Calculated properties

A Zn atom (bonded to 4 O; 3.81 Å from the defect) at interstitial H (charge +1; as a hydroxyl; nearest metals Ga at 2.4 Å, Zn at 2.5 Å, Ga at 2.7 Å, Ga at 3.4 Å and Zn at 3.5 Å) in low-density amorphous structure of InGaZnO₄ at 5.24 grams per cubic centimetre was studied in HSE06 on r2SCAN geometries (remark: such values missed their lab check; a learned potential made the glass), where its quadrupole coupling C_Q of ⁶⁷Zn equals 34.2 MHz.